Calculated properties

Co3Ga (space group Fm-3m)
functional: DFT-PBEsol
remark: doubtful
density of states within about 0.2 eV of the Fermi level: 1.198 states/eV per atom
mean Fermi velocity: 2.227 10⁵ m/s
spin polarisation near the Fermi level: -64.44 %
largest spin moment on one atom: 1.696 μB

Cu₅SnSb (space group P4/mmm, No. 123)
functional: DFT-r2SCAN
calculated band gap: 0.00 eV

MgHgZn₂Te₄ (space group P4̄m2, No. 115)
functional: PET-OMAD-S+D3(BJ) (machine-learned potential)
lowest optical phonon at the zone centre (negative if imaginary): 22.86 cm⁻¹

CdZn₄S₃Te₂ (space group R3m, No. 160), under biaxial strain of +1.5% in the (112̄0) plane
functional: DFT-HSE06
lowest optical phonon at the zone centre (negative if imaginary): 30.36 cm⁻¹

double perovskite Ba₂MnWO₆
functional: DFT-r2SCAN
remark: not the ground state
net moment: 0.50 μB/atom

L10 AgPd, m/n superlattice, m = 1, n = 1
functional: r2SCAN+rVV10
volume: 15.7 Å³/atom

C₂F₆S (space group P2₁/m, No. 11), under 2 GPa
functional: r2SCAN+D3(BJ)
lattice constant a: 5.362 Å
lattice constant b: 6.883 Å
lattice constant c: 5.977 Å
density: 2.629 g/cm³
mean distance to the nearest neighbour: 1.439 Å
shortest distance from F to its first shell of neighbours: 1.347 Å

CdZn₃TeSe₃ (space group Pm, No. 6)
functional: DFT-HSE06
volume: 25.9 Å³/atom

zincblende GaN (space group F4̄3m, No. 216), under 8 GPa
functional: DFT-r2SCAN
lattice constant a: 4.450 Å
density: 6.310 g/cm³
mean distance to the nearest neighbour: 1.927 Å
shortest distance from Ga to its first shell of neighbours: 1.927 Å
longest distance from Ga to its first shell of neighbours: 1.927 Å
change in volume: -3.688 %
observed: GaN (cubic, F-43m) at ambient pressure: a = 4.52 Å (300 K); GaN (zincblende, F-43m) at ambient pressure: density = 6.095 g/cm³

ZnO (space group P3m1, No. 156)
functional: DFT-HSE06
calculated band gap: 2.39 eV
observed: ZnO (hexagonal): band gap = 3.3 eV (4 K, direct)

AgGaSe₂ (space group P4₂/m, No. 84), with the lattice vectors of AuGaSe₂
functional: DFT-r2SCAN
mean distance to the nearest neighbour: 2.457 Å

Fr₃OI (space group P6₃/mmc, No. 194)
functional: DFT-r2SCAN
lattice constant a: 8.315 Å
lattice constant c: 7.304 Å
density: 6.166 g/cm³
mean distance to the nearest neighbour: 3.149 Å
mean distance from I to its 12 nearest neighbours: 4.308 Å